According to HSE06, V_O near an interface of HfO2/SiO2/Si(001) (2.6 Å into the amorphous SiO2 from interface 4, the lower (001) face of Si against SiO2, at a site bonded to 2 Si) (remark: one site in one model; includes a wider rearrangement of the stack; not converged with the cell's size; this method missed its lab check) has an effective U for charge state +1 of -0.52 eV. At the DD-PBE0 level, N on O's site in amorphous InGaZnO4 of low density (4.75 g/cm³) (at an O site originally bonded to Ga at 1.82 Å, In at 2.15 Å, In at 2.16 Å) (remark: a learned potential made the glass; not checked against measurements, and a related check on crystals missed; a single hole may be bound too weakly; one site in one model) shows a defect correlation energy U_eff of 1.32 eV. At the HSE06 level, substitutional N at the O site in a-InGaZnO with In:Ga:Zn = 2:1:1 (at an O site originally bonded to Zn at 1.99 Å, Zn at 2.02 Å, In at 2.15 Å, In at 2.17 Å) (remark: a learned potential made the glass; not checked against measurements, and a related check on crystals missed; a single hole may be bound too weakly; one site in one model) shows a defect correlation energy U_eff of 0.48 eV. At the TASK level, interstitial H near the interface of SiO2 on Si(001) under 1.5% biaxial compression (8.3 Å into the Si from interface 1, bonded to 2 Si at charge +1, bonded to 1 Si at charge -1) (remark: one site in one model; the same calculation in HSE06 missed its lab check) shows an effective U for charge state 0 of -0.13 eV. At the r2SCAN+rVV10 level, a near-interface hydrogen interstitial in a-HfO2/ML-WSe2 (0.4 Å into the monolayer WSe2 from interface 1, bonded to 1 O at charge +1, bonded to 1 Hf at charge -1) (remark: one site in one model; its depth differs with its charge; the same calculation in HSE06 missed its lab check) shows an effective U for charge state 0 of -2.56 eV. At the HSE06 (relaxed in HSE06) level, N on O's site in amorphous In-Ga oxide (In:Ga = 1:5) (at an O site originally bonded to Ga at 1.84 Å, Ga at 1.84 Å, Ga at 1.92 Å) (remark: a learned potential made the glass; not checked against measurements, and a related check on crystals missed; one site in one model; includes a lasting rearrangement of the glass) shows a defect correlation energy U_eff of -0.30 eV. At the HISS level, an O vacancy near the Al2O3/4H-SiC(0001) interface (5.4 Å into the amorphous Al2O3 from interface 1, the Si face, (0001), of 4H-SiC against Al2O3, at a site bonded to 3 Al) (remark: one site in one model; includes a wider rearrangement of the stack; a lower structure may be missing; the same calculation in HSE06 missed its lab check) shows an effective U for charge state +1 of -1.07 eV. At the HISS level, a C dangling bond (backed by three Si) near the interface of nitrided SiO2 on 4H-SiC(11-20) (0.8 Å into the 4H-SiC from interface 1) (remark: one site in one model; the same calculation in HSE06 failed its lab check) shows an effective U for charge state 0 of 2.41 eV. At the DD-PBE0 level, nitrogen substituting for oxygen in amorphous gallium zinc oxide with Ga:Zn = 5:1 (at an O site originally bonded to Ga at 1.80 Å, Ga at 1.83 Å, Zn at 2.03 Å) (remark: a learned potential made the glass; not checked against measurements, and a related check on crystals missed; a single hole may be bound too weakly; one site in one model) shows a defect correlation energy U_eff of 0.01 eV. At the r2SCAN level, an interstitial O2 molecule in amorphous In-Ga-Zn oxide (In:Ga:Zn = 10:1:1) (at a site beside a void where it rests at charge 0 as a triplet O2 molecule, with O bonded to In at 2.54 Å, and O bonded to Zn at 2.39 Å) (remark: a learned potential made the glass; not checked against measurements, and a related check on crystals missed; one site in one model) shows a defect correlation energy U_eff of 0.53 eV. At the TASK level, interstitial O near the interface of amorphous SiO2 on amorphous InGaZnO4 (0.4 Å into the amorphous InGaZnO4 from interface 2, bonded to 1 O + 1 Si at charge +1, bonded to 1 Si + 1 Zn at charge -2) (remark: one site in one model; the defect moves or rebonds away from this site; the same calculation in HSE06 missed its lab check) shows an effective U for charge state 0 of 0.77 eV. According to DD-PBE0, an interstitial O2 molecule in amorphous In-Ga-Zn oxide (In:Ga:Zn = 3:2:1) (at a site beside a void where it rests at charge 0 as a triplet O2 molecule, with O bonded to no metal, and O bonded to no metal) (remark: a learned potential made the glass; not checked against measurements, and a related check on crystals missed; one site in one model; includes a lasting rearrangement of the glass) has a defect correlation energy U_eff of -0.51 eV. According to HSE06 (relaxed in HSE06), amorphous Ga-Zn-O (Ga:Zn = 2:1) containing one interstitial O2 molecule (at a site beside a void where it rests at charge 0 as a triplet O2 molecule, with O bonded to Zn at 2.34 Å, Zn at 2.48 Å, and O bonded to Zn at 2.37 Å) (remark: a learned potential made the glass; not checked against measurements, and a related check on crystals missed; one site in one model; includes a lasting rearrangement of the glass) has a defect correlation energy U_eff of 0.79 eV. According to HISS, a peroxo species hosting self-trapped holes (charge state +2) in amorphous In-Ga-Zn-O (cation composition 2:1:2) (on atoms within a few Å of an O site at the top of the valence band, originally bonded to Zn at 1.98 Å, In at 2.13 Å, In at 2.14 Å) (remark: a learned potential made the glass; not checked against measurements, and a related check on crystals missed; a single hole may be bound too weakly; one site in one model; includes a lasting rearrangement of the glass) has a defect correlation energy U_eff of -0.79 eV. At the DD-PBE0 level, substitutional N at the O site in a-InGaZnO with In:Ga:Zn = 1:1:2 (at an O site originally bonded to Zn at 1.98 Å, In at 2.11 Å, Zn at 2.13 Å, In at 2.21 Å) (remark: a learned potential made the glass; not checked against measurements, and a related check on crystals missed; a single hole may be bound too weakly; one site in one model) shows a defect correlation energy U_eff of -0.29 eV. According to HSE06 (relaxed in HSE06), a self-trapped-hole peroxide center with net charge +2 in amorphous In-Ga mixed oxide ([In]:[Ga] = 2:1) (on atoms within a few Å of an O site at the top of the valence band, originally bonded to Ga at 1.88 Å, In at 2.09 Å, In at 2.55 Å) (remark: a learned potential made the glass; not checked against measurements, and a related check on crystals missed; one site in one model) has a defect correlation energy U_eff of -0.77 eV. According to HSE06, amorphous In-Zn-O (In:Zn = 1:3) containing one interstitial O2 molecule (at a site beside a void where it rests at charge 0 as a triplet O2 molecule, with O bonded to Zn at 2.36 Å, and O bonded to Zn at 2.31 Å) (remark: a learned potential made the glass; not checked against measurements, and a related check on crystals missed; one site in one model; includes a lasting rearrangement of the glass) has a defect correlation energy U_eff of 0.44 eV. According to TASK, a Ge vacancy (V_Ge) near the interface of a coherent Si0.75Ge0.25 film on Si(001) (2.1 Å into the Si0.75Ge0.25 from interface 1, at a site bonded to 4 Si) (remark: one site in one model; a nearby site is lower; a lower state of another sort isn't counted; the same calculation in HSE06 missed its lab check) has an effective U for charge state +1 of 0.04 eV, an effective U for charge state 0 of 0.63 eV and an effective U for charge state -1 of 0.05 eV. At the HISS level, O interstitial near the Si4O5N2–Si(001) interface (5.0 Å into the amorphous Si4O5N2 from interface 2, bonded to 1 N + 1 Si at charge 0, bonded to 2 Si at charge -2) (remark: one site in one model; not converged with the cell's size; its depth differs with its charge; the same calculation in HSE06 missed its lab check) shows an effective U for charge state -1 of -0.49 eV. At the HSE06 level, interstitial H at the interface between SiO2 and Si0.75Ge0.25(110) strained to the Si lattice (5.2 Å into the amorphous SiO2 from interface 2, bonded to 1 O at charge +1, bonded to 1 Si at charge -1) (remark: one site in one model; this method missed its lab check) shows an effective U for charge state 0 of -1.12 eV. According to HISS, nitrogen substituting for oxygen in amorphous indium gallium oxide with In:Ga = 3:1 (at an O site originally bonded to Ga at 1.93 Å, Ga at 1.93 Å, In at 2.13 Å) (remark: a learned potential made the glass; not checked against measurements, and a related check on crystals missed; a single hole may be bound too weakly; one site in one model) has a defect correlation energy U_eff of -0.08 eV. At the TASK level, interstitial H near the Al2O3/GaN(0001) interface (0.6 Å into the amorphous Al2O3 from interface 1, the Ga face, (0001), of GaN against Al2O3, bonded to 1 O at charge +1, bonded to 1 Al at charge -1) (remark: one site in one model; its depth differs with its charge; the same calculation in HSE06 missed its lab check) shows an effective U for charge state 0 of -4.20 eV. At the HSE06 (relaxed in HSE06) level, O interstitial in amorphous In-Ga-Zn-O (In:Ga:Zn = 2:1:3) (at a site where it rests at charge 0 as a peroxide ion, with O bonded to In at 2.09 Å, In at 2.19 Å, and O bonded to In at 2.20 Å, Zn at 2.24 Å) (remark: a learned potential made the glass; not checked against measurements, and a related check on crystals missed; one site in one model) shows a defect correlation energy U_eff of -0.32 eV. According to HSE06, near-interface H interstitial in the m-HfO2(001)/a-SiO2 stack (1.5 Å into the amorphous SiO2 from interface 1, bonded to 1 O at charge +1, bonded to 1 Si at charge -1) (remark: one site in one model; the H stays a proton, with its electrons on the stack's own atoms; this method missed its lab check) has an effective U for charge state 0 of -2.34 eV.